Calculated properties

formula  symmetry  case  theory  remark  result
Sr₃MgN  R3̄m, rhombohedral  P substituting for N, 1 out of 7  DFT-r2SCAN  -  a 7.696 Å; length of lattice vector c 9.423 Å; mean dopant-site bond length (CN = 6) 2.962 Å; volumetric strain based on volume per atom 4.608 %
Ag₃Al₅  P4mm, tetragonal  Ge substituting for Al (site 5 of 5), 1 out of 20  DFT-HSE06  -  substitution energy 0.63 eV
CdZn₂S₂Se  R3m, rhombohedral  (112̄0) facet, film thickness 5.9 Å  r2SCAN+D4  -  calculated smallest direct gap 2.603 eV
Hf₂Mo₃Cr  R3̄m, rhombohedral  -  DFT (LDA)  -  mean density of states in a window of roughly ±0.4 eV centred on EF 0.669 states/eV per atom
MnNi₅  -  (101̄0)-oriented film, ~7 Å thick ({11-20} of the parent hexagonal lattice), outermost Ni replaced by Co  DFT-HSE06  -  calculated band-gap energy 0.00 eV
UPbO₄  Pbcm, orthorhombic  Ga substituting for Pb, 1 out of 4  r2SCAN+SOC  doubtful: the moment doesn't fit the electron count, so bands are partly filled on this k-mesh  calculated largest gap near EF 1.320 eV; calculated occupied-unoccupied gap 0.000 eV
Cs₂MnBr₆  Fm3̄m, cubic  (110) facet, film thickness 11.2 Å  DFT-r2SCAN  -  CBM depth below vacuum 5.87 eV
NbRuNiAl  F-43m  (110) surface, 10.7 Å film  DFT-r2SCAN  -  calculated band-gap energy 0.00 eV
SnSSe  P3m1  P substituting for Se (site 4 of 4), 25% P  vdW-DF3-opt2  -  calculated occupied-unoccupied gap 0.000 eV
Ga3Al2N3P2  R3m  -  r2SCAN+SOC  -  mean density of states in a window of roughly ±0.2 eV centred on EF 0.059 states/eV per atom
SrRh₂As₂  P2₁/c, monoclinic  (001) facet, film thickness 16.7 Å  r2SCAN+SOC  -  work function Φ 4.20 eV
WMo3P6SbAs  Cm  -  DFT-PBEsol  -  enthalpy of formation -0.44 eV/atom
Ca₂Zn₄Ga₃Al  C222, orthorhombic  In substituting for Ga (5-fold site), 1 out of 9  AM05  -  mean density of states in a window of roughly ±0.4 eV centred on EF 0.329 states/eV per atom
Sc₂Mo₂C₃  P1̄, triclinic  -  DFT-r2SCAN  -  a 3.198 Å; unit-cell edge length b 5.468 Å; length of lattice vector c 5.705 Å; D_calc 5.798 g/cm³; average nearest-neighbour interatomic distance 2.122 Å; average bond length from C to its 2 closest atoms 2.065 Å
CsTiO₆I  P312, trigonal  (112̄0) facet, film thickness 7.8 Å  HISS+SOC  -  CBM depth below vacuum 4.58 eV
V₂W₅  C2/m, monoclinic  (001) facet, film thickness 20.6 Å  HISS  -  mean density of states in a window of roughly ±0.2 eV centred on EF 0.448 states/eV per atom
Rh₃Ge₂  P3̄m1, trigonal  neutral Ge vacancy, 30 atoms per supercell  DFT-r2SCAN  doubtful  mean density of states in a window of roughly ±0.4 eV centred on EF 0.422 states/eV per atom
chalcopyrite CdSnP2  I-42d  Te substituting for P, 1 in 16  DFT-r2SCAN  -  a 5.987 Å; length of lattice vector c 11.74 Å; mean dopant-site bond length (CN = 4) 2.859 Å; volumetric strain based on volume per atom 3.060 %
Ca2Pd3AuSi4  P-4m2  In substituting for Au, 1 in 4  DFT-HSE06  -  substitution energy 0.76 eV
ScAuCuGa  F4̄3m, cubic  Ag substituting for Cu, 1 out of 8  DFT-HSE06  -  substitution energy 0.21 eV
Mg₆RhAg₂  P3̄m1, trigonal  (101̄0) facet, film thickness 8.0 Å  DFT-HSE06  -  calculated band-gap energy 0.00 eV
Zr₂Si  P31m, trigonal  Al substituting for Si (site 1 of 2), 1 out of 9  DFT-r2SCAN  -  a 7.397 Å; length of lattice vector c 3.799 Å; mean dopant-site bond length (CN = 9) 2.821 Å; volumetric strain based on volume per atom 0.862 %
Fe₂Ni₁₂AlGa  I4/mmm, tetragonal  -  MACE-MPA-0 (machine-learned potential)  -  transverse acoustic velocity vT in polycrystalline form 3.285 km/s; ΘD (elastic) 487.1 K
ZrNbRu₂  P4/mmm, tetragonal  neutral Nb antisite on the Ru site, 32-site supercell, all Δμ = 0 relative to the elemental phases  PET-OMAD-S (machine-learned potential)  -  formation energy 0.35 eV